DFT results

With rev-vdW-DF2, we obtain for an ordered monolayer of the thiol C2H6S (R-SH → RS* + ½ H2, R = ethyl) on adsorbate-free Co(0001) surface (1-molecule cell, 4.76 molecules/nm²) (remark: not checked against measurements; uncertain by about 0.2 μB) a Δμ_spin of the ferromagnetic slab (coated − uncoated) of -0.6 μB per molecule.